Computed values

formula & symmetry & case & functional & remark & net spin moment [μB per atom] \\
\hline
CoMn$_{2}$O$_{6}$ & C2/m & 2D form, 1 layer & r²SCAN+D3(BJ) & not the ground state & 0.8 \\